Simulation summary

orthorhombic K₂Ag₂ZrSe₄ [C222] was studied in r2SCAN+rVV10, where its band centre from the valence band top (filled shells, Se 4p) equals -2.22 eV. Within r2SCAN+rVV10, CdZnSe2 [Pmn21] is found to have an elastic constant (C11) of 85.9 GPa, an elastic constant (C12) of 49.9 GPa, an elastic constant (C13) of 38.5 GPa, an elastic constant (C22) of 92.8 GPa, an elastic constant (C23) of 41.4 GPa and an elastic constant (C33) of 98.8 GPa. Within DFT (r2SCAN), Ba2Au2Al [C2/m] is found to have a colour CIELAB (L*) of 80, a colour CIELAB (a*) of -3, a colour CIELAB (b*) of 8 and a colour CIELAB (C*) of 9. ScSnF5 [C2/c] was studied in DFT (r2SCAN), where its field gradient Vzz (Sc) equals -2.88 ×10²¹ V/m², its field gradient's asymmetry (Sc) equals 0.78, its quadrupole coupling size (Sc) equals 15.3 MHz, its highest NQR line (Sc) equals 3.06 MHz, its field gradient Vzz (Sn) equals -16.4 ×10²¹ V/m² and its field gradient's asymmetry (Sn) equals 0.57. triclinic C₉H₁₀AgClN₆O₄ [P1̄] was studied in r2SCAN+rVV10, where its electrons per atom (filled shells, N 2p) equals 3.3, its band centre from the valence band top (filled shells, N 2p) equals -4.67 eV, its electrons per atom (filled shells, H 1s) equals 0.6, its band centre from the valence band top (filled shells, H 1s) equals -6.25 eV, its electrons per atom (filled shells, Cl 3p) equals 1.4 and its band centre from the valence band top (filled shells, Cl 3p) equals -8.46 eV. orthorhombic CuHfSn₂S₅ [Cmc2₁] was studied in DFT (r2SCAN), where its states at the Fermi level per eV per atom of its element (Cu 3d) equals 0.89, its states at the Fermi level per eV per atom of its element (Hf 5d) equals 0.15, its states at the Fermi level per eV per atom of its element (Sn 5s) equals 0.17, its states at the Fermi level per eV per atom of its element (Sn 5p) equals 0.093 and its states at the Fermi level per eV per atom of its element (S 3p) equals 0.42. orthorhombic La₃Ru₂Sn₂ [Immm] was studied in DFT (r2SCAN), where its states at the Fermi level equals 0.69 per eV per atom. orthorhombic CeGa [Cmcm] was studied in DFT (r2SCAN), where its log moment slope with log volume equals 0.57 and its hydrostatic bulk modulus equals 46.4 GPa. Within DFT (r2SCAN), orthorhombic La₄Pd₃Si [Pmm2] is found to have a colour CIELAB (L*) of 76, a colour CIELAB (a*) of 0.00, a colour CIELAB (b*) of 6 and a colour CIELAB (C*) of 6. orthorhombic Hf₃TiPt₂N [Immm] was studied in DFT (r2SCAN), where its quadrupole coupling size (N) equals 1.46 MHz and its highest NQR line (N) equals 1.15 MHz. hexagonal Ba₆Sr₂Ag [P6̄m2] was studied in DFT (r2SCAN), where its volume equals 59.0 Å³/atom. tetragonal Sr₂MgNi₃Sn₄ [P4̄m2] was studied in DFT (r2SCAN), where its bulk modulus equals 70 GPa. Sc2CuIn [P4/mmm] was studied in DFT (r2SCAN), where its states at the Fermi level equals 0.63 per eV per atom. Within DFT (r2SCAN), tetragonal Sr₂PdZn₃Ge₄ [P4̄m2] is found to have a volume of 20.1 Å³/atom. YAgMo2O8 [P-1] was studied in r2SCAN shifted to the HSE06 gap, where its refractive index at 589 nm (at 13° from b) equals 2.19, its refractive index at 589 nm (at 11° from a) equals 2.36 and its refractive index at 589 nm (at 35° from c) equals 2.45. Within r2SCAN with spin–orbit coupling, triclinic SrAl₂B₂₈ [P1] is found to have a r2SCAN gap with the coupling of 1.00 eV. Within hybrid DFT (HSE06), monoclinic Li₂Fe₂NpO₆ [C2/m] is found to have a sizes of the largest moments within atomic spheres (Fe) of 3.43 μB, a sizes of the largest moments within atomic spheres (Np) of 1.21 μB and a sizes of the largest moments within atomic spheres (O) of 0.12 μB. Within r2SCAN+rVV10, tetragonal BaSnP₂ [I4̄2d] is found to have a band centre from the valence band top (filled shells, P 3p) of -2.46 eV. Within DFT (r2SCAN), monoclinic HfTi₃Si₄ [Pm] is found to have a bulk modulus of 155 GPa. Within DFT (r2SCAN), IrAu2Zn8 [Immm] is found to have a permittivity at 633 nm (ε1) of -8.4 and a permittivity at 633 nm (ε2) of 17. tetragonal YBi₂O₄Br [P4/mmm] was studied in DFT (r2SCAN), where its bulk modulus equals 74 GPa. Within DFT (r2SCAN), CaNi5Ge3 [P4/mbm] is found to have a mean Bader basin volume (Ca) of 13.1 Å³, a mean Bader basin volume (Ni) of 12.2 Å³ and a mean Bader basin volume (Ge) of 17.2 Å³. tetragonal TiRh₅In₄ [P4/mmm] was studied in DFT (r2SCAN), where its unscreened plasma energy of free electrons equals 3.61 eV, its least unscreened plasma energy over polarisations equals 3.28 eV, its lowest plasmon equals 13.81 eV, its sunlight absorbed by an opaque piece equals 46 %, its daylight through a 10 nm film equals 29 % and its width of hyperbolic range equals 0.00 eV. WMn3Pd12 [P4/mmm] was studied in DFT (r2SCAN), where its plasma frequency equals 2.93 eV, its rms Fermi velocity equals 3.07 ×10⁵ m/s, its resistivity times mean free path equals 20.5 ×10⁻¹⁶ Ω m², its lowest plasma frequency equals 2.37 eV, its highest plasma frequency equals 3.17 eV and its resistivity times mean free path along best axis equals 18.3 ×10⁻¹⁶ Ω m². Within DFT (r2SCAN), orthorhombic Zr₅Si₂P₂ [Cmce] (remark: metallic, and in good metals electrons carry most of the heat) is found to have a bulk over shear modulus of 2.67, a longitudinal sound speed of 6.11 km/s, a transverse sound speed of 3.05 km/s, a mean sound speed of 3.43 km/s, a Debye temperature of 387 K and a minimum lattice thermal conductivity of 0.98 W/(m K). monoclinic Ba₂Mg₃Pd₂ [C2/m] was studied in DFT (r2SCAN), where its nearest neighbours (Mg–Pd) equals 2.77 Å and its nearest neighbours (Ba–Pd) equals 3.25 Å. Within r2SCAN+rVV10, trigonal SnGeAsP [P3m1] is found to have a colour CIELAB (L*) of 78, a colour CIELAB (a*) of -2, a colour CIELAB (b*) of -3 and a colour CIELAB (C*) of 3. SrSn [Cmcm] was studied in DFT (r2SCAN), where its field gradient Vzz (Sn) equals -18.0 ×10²¹ V/m² and its field gradient's asymmetry (Sn) equals 0.61. Within DFT (r2SCAN), Mg3Ag8 [C2/m] is found to have a unscreened plasma energy of free electrons of 8.01 eV, a least unscreened plasma energy over polarisations of 7.58 eV, a lowest plasmon of 7.46 eV, a plasmonic quality −ε1/ε2 at 633 nm of 6.0, a sunlight absorbed by an opaque piece of 14 % and a daylight through a 10 nm film of 55 %. Within DFT (r2SCAN), tetragonal LiRuAs [P4/nmm] is found to have a permittivity at 633 nm (ε1) of 16 and a permittivity at 633 nm (ε2) of 16. orthorhombic C₂HCuN₄O₂ [P2₁2₁2₁] was studied in r2SCAN+rVV10, where its field gradient Vzz (Cu) equals 11.8 ×10²¹ V/m², its field gradient's asymmetry (Cu) equals 0.07, its quadrupole coupling size (Cu) equals 62.7 MHz, its highest NQR line (Cu) equals 31.4 MHz, its field gradient Vzz (H) equals 2.89 ×10²¹ V/m² and its field gradient's asymmetry (H) equals 0.07. monoclinic Li₄CoPdO₆ [C2] was studied in r2SCAN+U, where its largest spin moment within a sphere equals 1.04 μB.